Calculated properties

Q: What does r²SCAN+U give for Sc₃WO₇ (space group C222₁)?
A: The CBM effective mass is 1.50 m_0.

Task: estimate the r²SCAN+U shifted to the HSE06 gap result for Mn₃TeO₈ (space group Cmc2₁).
Answer: refractive index along the a axis at 589 nm 2.39, n_b(589 nm) 2.37 and n (E ∥ c, λ = 589 nm) 2.26

Task: estimate the HSE result for NiRhO2 (space group R-3m).
Answer: largest magnitude of the magnetisation integrated over one Ni-centred atomic sphere 1.50 μB, largest magnitude of the magnetisation integrated over one Rh-centred atomic sphere 0.90 μB and largest magnitude of the magnetisation integrated over one O-centred atomic sphere 0.11 μB

Q: What does r²SCAN+SOC give for V₄NiRu₅ (space group P4/mmm)?
A: The orbital contribution to the Ni magnetic moment with spins oriented along the c axis is 0.065 μB and the m_L(Ni) with spins along the a direction is 0.044 μB.